Simulation summary

1. La2AgGa (Fm-3m): r²SCAN states at the Fermi level 0.80 per eV per atom
2. Al₂GaPd₂Ba (Cmcm): r²SCAN mean Bader charge (Ba) 1.15 e, mean Bader charge (Pd) -1.72 e, mean Bader charge (Ga) -0.33 e, mean Bader charge (Al) 1.31 e